Task: estimate the r2SCAN result for a Sb substitutional on Zn in sphalerite (ZnS).
Answer: Sb local moment for q = 0 (PAW sphere) 0.30 μB